Computed values

Cu₂ZnGaSi₂P₃S₃(0 6 1) in P2, No. 3 was studied in r²SCAN+rVV10 (remark: may be polar), where its surface formation energy equals 0.99 J/m2. 4H-GaN (temperature: 300) was studied in Boltzmann equation in r²SCAN, where its lattice thermal conductivity (κ_xx + κ_yy + κ_zz)/3 at 300 K in r2SCAN equals 177.2 W/(m·K), its lattice thermal conductivity along the least conductive direction at 300 K (BTE, r2SCAN) equals 162.89 W/(m·K), its lattice thermal conductivity anisotropy ratio κ_max/κ_min at 300 K (BTE, r2SCAN) equals 1.13, its mean ratio of phonon line width to phonon frequency at 300 K (DFT-BTE, r2SCAN) equals 0.16 % and its relative coherence contribution to the lattice thermal conductivity at 300 K (BTE, r2SCAN) equals 0.08 %. In experiments on GaN (wurtzite, P63mc), the thermal conductivity is 2.3 W/(cm K). Within r²SCAN+rVV10, NaMgAs in P4/nmm, No. 129 is found to have a heat of formation of -0.78 eV atom⁻¹. Within r²SCAN, BaCdTi₂O₆(2 1 1) in Fm3̄m, No. 225 (remark: perhaps lowered by a distortion) is found to have a surface formation energy of 1.52 J/m2.